Task: estimate the HSE06 on r2SCAN geometries result for an O atom (bonded to 1 In, 1 Ga and 1 Zn; 2.11 Å from the defect) at an O vacancy (charge +2; the missing O was bonded to 2 In, 1 Ga and 1 Zn; nearest metals Zn at 1.9 Å, Ga at 2.0 Å, In at 2.3 Å, In at 3.1 Å and In at 3.6 Å) in low-density amorphous InGaZnO4 (5.24 g/cm³) (remark: such values missed their lab check; a learned potential made the glass; includes a lasting rearrangement of the glass).
Answer: electric quadrupole coupling constant C_Q of the O-17 nucleus 4.71 MHz